formula, space group, functional, result
MgZn3(CO3)4, R-3, r²SCAN, ΔH_f -1.7 eV atom⁻¹
Sr8Au3In4N5, Immm, r²SCAN, average Sr Bader charge 1.41 e; average Au Bader charge -0.19 e; average In Bader charge -0.65 e; average N Bader charge -1.61 e